DFT results

With GGA-PBEsol, we obtain for BeO2 (No. 205) a lowest zone-center optical phonon frequency (negative if imaginary) of 375.0 1/cm, a direction-averaged optical dielectric constant of 3.839, a direction-averaged n(0) of 1.959 and a ne − no of 0.000.